DFT results

Q: What does ωB97M-V/SMD//B3LYP-D4 give for the fourth transition state in the aqueous cleavage of the Si-N bond of Si(NH2)2F-NHSiH3 (a cluster model of silicon nitride) by HF (6 further explicit waters, etchant at 1 mol/L, associative path; at this point: 2 H transfers)?
A: The Si-N WBO (bond to leaving group) is 0.67, the IAO charge on the central Si atom is 1.84 e and the leaving-nitrogen IAO charge is -1.20 e.